Calculated properties

Crystal  Case  Method  Remark  Energy of substitutional Nb above the most favourable Nb configuration there [eV]  Energy of the Nb–vacancy pair on the Ru lattice sites above the Nb ground-state configuration there [eV]
Nb diffusion along the coincidence interface between Ru (0001) and the Ti-terminated (111) face of TiN  16:13 surface unit cells, twist angle 13.9°, in-plane strain in TiN of 0.3% and 0.3%  r²SCAN  this method missed its lab check; an idealized interface  0.00  1.58